First-principles data

Interstitial B in YTa7O19 (P-6c2) was studied in the study of a defect (r2SCAN, against HSE06's band edges), where its defect formation energy E_f (EF at midgap, most favorable chemical potentials) equals -1.87 eV and its interstitial E_f at EF = Eg/2 (elemental chemical potential) equals -2.69 eV.
Within the study of a defect (r2SCAN, against HSE06's band edges), the point defect Li_i in MgB7 (magnesium heptaboride) (Imma) is found to have a defect formation energy E_f (EF at midgap, most favorable chemical potentials) of 0.67 eV and an interstitial E_f at EF = Eg/2 (elemental chemical potential) of -0.03 eV.
Within the study of a defect (r2SCAN, against HSE06's band edges), the point defect O_i in magnesium zinc oxide Mg2ZnO3 (P-3m1) is found to have a defect formation energy E_f (EF at midgap, most favorable chemical potentials) of 3.44 eV and an interstitial E_f at EF = Eg/2 (elemental chemical potential) of 2.34 eV.
The point defect As_i in Al2 O7 Si2 (C2/c) was studied in the study of a defect (r2SCAN, against HSE06's band edges), where its defect formation energy E_f (EF at midgap, most favorable chemical potentials) equals 5.08 eV and its interstitial E_f at EF = Eg/2 (elemental chemical potential) equals 5.08 eV.
Interstitial C in beta-InSe (P63/mmc) was studied in the study of a defect (r2SCAN+rVV10, against HSE06's band edges), where its defect formation energy E_f (EF at midgap, most favorable chemical potentials) equals 4.62 eV and its interstitial E_f at EF = Eg/2 (elemental chemical potential) equals 4.62 eV.
Within the study of a defect (r2SCAN, against HSE06's band edges), Sc vacancy in Sc3RhO6 (R-3) is found to have a defect formation energy E_f (EF at midgap, most favorable chemical potentials) of 1.68 eV and a mid-gap defect formation energy minimised over sites and allowed chemical potentials of 1.68 eV.
The point defect Al_i in zinc metagermanate ilmenite was studied in the study of a defect (r2SCAN, against HSE06's band edges, with one trapped carrier's self-interaction removed), where its defect formation energy E_f (EF at midgap, most favorable chemical potentials) equals 0.29 eV and its interstitial E_f at EF = Eg/2 (elemental chemical potential) equals -4.05 eV.
Within the study of a defect (r2SCAN, against HSE06's band edges, with one trapped carrier's self-interaction removed), As on Se's site in Bi2(SeO3)3 (P21/c) is found to have a defect formation energy E_f (EF at midgap, most favorable chemical potentials) of 0.53 eV.